Computed values

HSE gives the (11-20) surface of magnesium lanthanum copper phosphide (MgLaCuP2) (P3m1) (8.2 Å thick film) a surface energy σ of 0.94 J/m².